DFT results

[PET-OMAD-S (machine-learned potential)] Ca2GaSb [Amm2] (remark: without LO-TO splitting): highest phonon wavenumber at q = 0 (without LO–TO splitting) = 189 cm⁻¹
[PBEsol] Mg3Se2Te [P-3m1, #164], neutral antisite selenium on the tellurium sublattice, 54-atom host supercell: avg. 1NN radial relaxation around the defect (+ outward, − inward) = -0.120 Å, maximum displacement of a host atom from its unrelaxed position = 0.121 Å